At the r2SCAN level, AuRhGd2 (Amm2) shows a states at the Fermi level of 0.62 per eV per atom.
According to r2SCAN, LaTiRh (P4/nmm) has a wavelength (dip in reflectance) of 630 nm and a reflectance (dip in reflectance) of 47 %.
At the r2SCAN with spin–orbit coupling level, ordered OsAs0.5P1.5 (Pm) shows a valence spin splitting of 190 meV and a conduction spin splitting of 33 meV.
According to r2SCAN, Au2CuZr (Pmmn) has a shear modulus of 41.9 GPa, a Young's modulus of 115 GPa, a Poisson ratio of 0.37, a density of 13.3 g/cm³, a hydrostatic bulk modulus of 152 GPa and a universal anisotropy index of 0.44.
At the r2SCAN+rVV10 level, Cu3Se2O6F2 (C2/m) (remark: elastically unstable) shows an elastic constant (C46) of -17.6 GPa.
At the r2SCAN level, Sc2RuGaC (P4/mmm) shows a nearest neighbours (Ru–C) of 1.94 Å, a nearest neighbours (Sc–C) of 2.26 Å and a nearest neighbours (Sc–Ga) of 2.98 Å.
According to r2SCAN, Pd4CuSe8 (R-3m) has a states at the Fermi level of 0.30 per eV per atom.
According to HSE06, CaCs4Cl6 (R-3c) has a calculated least direct gap of 6.36 eV and a calculated band gap with spin-orbit coupling of 6.31 eV.